Calculated properties

## Mo(110), with half a layer of O in threefold hollows (2×1), one impact of a neutral 35 eV Ar atom, incident along the normal, aimed at a point 0.1 Å from the highest Mo atom, on a line that passes 1.77 Å from O 1.1 Å above the top and 1.78 Å from O 1.1 Å above the top, slab at 0 K
RPBE on r2SCAN geometries results
remark: not checked against measurements; one trajectory, not a mean
permanent energy change of the relaxed substrate and any sputtered or scattered species at rest, referenced to the unbombarded substrate and free projectile: 0.36 eV